DFT results

a shorted capacitor of wurtzite Al0.67Sc0.33N (0001) between Ti-ended TiN(111) electrodes, 8 cation planes thick, ordered alloy with zigzag chains of the rarer cation, rock-salt TiN strained to fit the film, single domain, with 1/3 F added for each outermost cation at its top interface, polarized toward the top interface, at the interface that the polarization points away from
functional: r2SCAN+rVV10
remark: not checked against measurements; the electrode is strained by up to 5.6%
areal density of contacts from the film's Sc to the electrode's Ti: 14.5 per nm²
shortest length of contacts from the film's Sc to the electrode's Ti: 2.69 Å
mean length of contacts from the film's Sc to the electrode's Ti: 3.17 Å